Simulation summary

Within DFT-r2SCAN, Hf4SiC2P in P-6m2 is found to have an incompressibility of 179 GPa.

orthorhombic Zr₃Mn in Cmcm was studied in DFT-r2SCAN, where its volume per atom equals 21 Å³/atom.

Within r2SCAN+rVV10, triclinic C₁₇H₁₆Cl₂FePdS₂ in P1̄ is found to have a C–H nearest-neighbor distance of 1.08 Å, a nearest-neighbour C–C distance of 1.39 Å, a C–S nearest-neighbor distance of 1.76 Å, a Fe–C nearest-neighbor distance of 2.01 Å, a Pd–S nearest-neighbor distance of 2.30 Å and a Pd–Cl nearest-neighbor distance of 2.31 Å.

Within DFT-r2SCAN, Zr3Rh4Si4 in Immm is found to have an average Zr Bader charge of 1.66 e, an average Rh Bader charge of -1.08 e and an average Si Bader charge of -0.16 e.

Within r2SCAN+rVV10, monoclinic AuUI₆ in C2/m is found to have a saturation magnetization of 0.037 T.

orthorhombic LaVSb₃ in Pbcm was studied in r2SCAN+rVV10, where its Bader volume averaged over La sites equals 23.0 Å3, its Bader volume averaged over V sites equals 12.7 Å3 and its Bader volume averaged over Sb sites equals 31.2 Å3.

Within DFT-r2SCAN, cubic ZrNiIrSn in F4̄3m is found to have a real part of the dielectric constant at a wavelength of 633 nm of 13 and an ε2 at 633 nm of 21.

Within DFT-r2SCAN, tetragonal VPd₅Au₄ in P4/mmm is found to have a relative change in magnetic moment per unit volumetric strain, (dM/M)/(dV/V) of 1.64 and a bulk modulus B of 168 GPa.